1. Co5Fe2Ti (I4/mmm), (100) facet, 5.8 Å film: DFT (PBEsol) (remark: doubtful) calculated band gap 0.00 eV
2. AlZnLa (Imm2): HSEsol+SOC calculated band gap 0.00 eV
3. PbSr2C3O9 (C2): DFT (PBEsol) calculated band gap 4.13 eV
4. Au2Ba3Ge4, thin (001)-oriented layer, about 9 Å thick (on the ordered crystal's own axes): DFT (PBEsol) calculated band gap 0.00 eV
5. Cu2LaMg (P63/mmc), (10-10) facet, 4.0 Å film: TASK calculated band gap 0.00 eV
6. SnHg2GeP4 (I-4): hybrid DFT (HSE06) calculated band gap 0.62 eV
7. ZnCu2SiS3Se (Cm), (010) facet, 11.1 Å film: hybrid DFT (HSE06) calculated band gap 2.72 eV
8. CdTe (Pbca), (100) facet, 7.8 Å film: DFT (LDA) calculated band gap 0.73 eV; vs measured: bulk CdTe (F-43m): band gap = 1.5 eV (bulk)
9. VHfGe (P4/nmm), (001) facet, 14.4 Å film: DFT (r2SCAN) calculated band gap 0.00 eV
10. BiSr2I (R-3m): vdW-DF3-opt1 calculated band gap 0.97 eV
11. HgRbF2Br (P21/m), (110) facet, 11.7 Å film: HISS calculated band gap 4.54 eV
12. CoTa (Cmcm), (010) facet, 12.4 Å film: hybrid DFT (HSE06) calculated band gap 0.00 eV
13. Ga2Co2Ir2FeHf (P-4m2): DFT (r2SCAN) calculated band gap 0.00 eV
14. LuRbO2 (P63/mmc), (11-20) facet, 5.1 Å film: hybrid DFT (HSE06) calculated band gap 2.50 eV
15. AlCa2Si (Amm2), (010) facet, 19.9 Å film: r2SCAN+D3(BJ)-ATM calculated band gap 0.00 eV
16. InCoIrSc (F-43m), (110) facet, 4.4 Å film: PBEsol+DMFT calculated band gap 0.00 eV
17. Cs3Cl2Br (P-3m1), (11-20) facet, 9.9 Å film: HSE06@PBE calculated band gap 5.00 eV
18. ZnBeTe2 (Pna21): DFT (r2SCAN) calculated band gap 2.36 eV
19. FeB-type HfSi, (001) facet, 10.4 Å film: DFT (PBEsol) calculated band gap 0.00 eV
20. Sr3BaO8 (Pmm2): DD-RSH-CAM calculated band gap 6.69 eV
21. SrMgSi (Pnma), (100) surface, 3.9 Å film: HSE12s calculated band gap 0.00 eV
22. SnPbSSe (P21/m), (010) facet, 4.2 Å film: hybrid DFT (HSE06) calculated band gap 2.02 eV
23. Fe, thin (0001)-oriented layer, about 8 Å thick, with Ni for the outermost Fe: LDA+SOC calculated band gap 0.00 eV
24. PdIrNb2, thin (110)-oriented layer, about 8 Å thick, with Ta for the outermost Nb: DFT (r2SCAN) calculated band gap 0.00 eV
25. WCaRa2O6 (Fm-3m), (110) facet, 12.0 Å film: DFT (r2SCAN) calculated band gap 3.07 eV
26. WHfMn2O8 (Cmmm), (010) facet, 10.5 Å film: HSEsol (remark: not the ground state) calculated band gap 2.39 eV
27. LaMn3Ge2 (P63/mmc), (10-10) surface, 10.5 Å film: DFT (r2SCAN) (remark: doubtful: the cell isn't fully relaxed) calculated band gap 0.00 eV
28. HgCd2S2Se (Cmc21): AM05 calculated band gap 0.37 eV
29. AsSBr (P21/m), sheet, 2 layers: r2SCAN+D3(BJ) calculated band gap 1.60 eV; vs measured: bulk AsSBr (phase not stated): band gap = 2.5 eV (temperature dependence of conductivity)
30. VTi (P4/nmm), (001) facet, 6.4 Å film: HISS calculated band gap 0.00 eV
31. Zr3CoNi2Al3 (P-62m): DFT (r2SCAN) calculated band gap 0.00 eV
32. BiPt8 (C2/m): hybrid DFT (HSE06) calculated band gap 0.00 eV